Compound  Symmetry  Case  Theory  Remark  Result
Mg₂HgZnS₄  R3m, no. 160  -  r²SCAN  -  volume 22.6 Å³ per atom
CuScOTe  P4/nmm  -  PBEsol  -  computed band gap 0.57 eV
Ru₂Co₂Ni₃  Cmmm, no. 65  -  SevenNet-0 (machine-learned potential)  -  energy of formation 0.18 eV per atom
In3GaTe4  -  sheet, +1.5% uniaxial strain along a shortest lattice vector, other dimensions held  HSE06@PBE  -  computed smallest direct gap 1.839 eV
ordered InAs₀.₄Sb₀.₆  R3m, no. 160  -  PBEsol  -  density of states within about 0.2 eV of the Fermi level 0.047 states/eV per atom
In₂Ti₂O₇  C2/m, no. 12  +2% biaxial strain in the (001) plane  HSE06  -  volume 13.9 Å³ per atom
SnS₂  R3̄m, no. 166  at 2 GPa  r2SCAN+D3(BJ)  -  change in volume -5.592 %
SrHfN₂O₈  P3̄, no. 147  -  LDA  doubtful  mean electron mass 3.81 electron masses
Mg₄La₂PtAg  Amm2, no. 38  -  PET-OMAD-S (machine-learned potential)  without LO-TO splitting  top optical phonon 252 cm⁻¹
P₄Se₂S₃  C2/c, no. 15  on the lattice of As4Se2S3  r2SCAN+D3(BJ)  doubtful  extinction coefficient at 589 nm 0.685
In₄AlP₄Sb  Imm2, no. 44  -  HSE06  -  computed smallest direct gap 0.990 eV; median energy of the optical transitions 4.595 eV
EuIr2Sb2  I4/mmm  -  SevenNet-l3i5 (machine-learned potential)  -  volume 22.9 Å³ per atom
Cd2Zn3Ga3  R32  -  rMS-RPBEl  doubtful  density of states within about 0.2 eV of the Fermi level 0.339 states/eV per atom
NaBaTiBiO₆  F4̄3m, no. 216  -1% biaxial strain in the (001) plane  HSE06  -  volume 12.9 Å³ per atom
Pt2Pd3  I4/mmm  -  r²SCAN  -  elastic constant C33 258.4 GPa; elastic constant C44 66.65 GPa; Poisson's ratio (Hill average) 0.391; longitudinal speed of sound in a polycrystal 4.293 km/s; transverse speed of sound in a polycrystal 1.816 km/s; elastic Debye temperature 247.8 K
NbAlCo  P6₃/mmc, no. 194  -  HSE06  doubtful: a missing or small moment may come from starting with too little spin, or none  bulk modulus 198 GPa
P₃Cl₁₄Br  I4/m, no. 87  -2% uniaxial strain along [110]  PBEsol  -  computed band gap 1.90 eV
UAsTe  P4/nmm, no. 129  +3% biaxial strain in the (001) plane  PBEsol  -  lowest optical phonon at the zone centre (negative if imaginary) 48.06 cm⁻¹
SrInAlS₄  P4/nbm, no. 125  -  HSE06  -  density 3.316 g/cm³; mean distance to the nearest neighbour 2.422 Å; lattice constant a 7.529 Å; lattice constant c 6.320 Å; mean distance from the In site to its 4 nearest neighbours 2.477 Å
Ni2Pd2Sn3  Amm2  -  LDA  -  density of states within about 0.2 eV of the Fermi level 0.477 states/eV per atom
SnGeSSe3  P21/m  +1.5% biaxial strain in the (100) plane  r2SCAN+D3(BJ)  -  volume 24.3 Å³ per atom
TaW₃Co₈  P4̄m2, no. 115  -  PBEsol  -  energy of formation -0.09 eV per atom
C5FeO5  C2/c  at 8 GPa  HSE06+D3  -  computed smallest direct gap 4.688 eV
Ti₃Sn₂N₅  C2/m, no. 12  -2% biaxial strain in the (010) plane  r²SCAN  -  density of states within about 0.2 eV of the Fermi level 0.428 states/eV per atom; energy relative to the unstrained cell 8.520 meV/atom; mean in-plane stress, positive in tension -5.761 GPa
LaNiGa₃  I4mm, no. 107  -  RPA@r2SCAN  -  energy of formation -0.64 eV per atom
Na2O  P42/mnm  -  QSGW  -  computed smallest direct gap 4.767 eV
Ca₃CdO  Pm3̄m, no. 221  -  r²SCAN  -  energy of formation -1.41 eV per atom
CsMnBr3  P63/mmc  +2% biaxial strain in the (0001) plane, other dimensions held  HSE06  not the ground state  mean electron mass 1.13 electron masses
MgZnSn₂P₄O₁₆  C2/m, no. 12  -  r2SCAN+rVV10  -  mean electron mass 0.49 electron masses
PdAuSn₆  R3̄, no. 148  -  r²SCAN  -  density 8.476 g/cm³; mean distance to the nearest neighbour 2.696 Å; lattice constant a 6.590 Å; lattice constant c 15.87 Å; mean distance from the Pd site to its 6 nearest neighbours 2.681 Å
NaBaHgBi  F4̄3m, no. 216  +1.5% biaxial strain in the (111) plane, other dimensions held  vdW-DF-C09  -  computed band gap 0.62 eV
InGeTe₃  P3̄1m, no. 162  -  rev-vdW-DF2  -  volume 31.9 Å³ per atom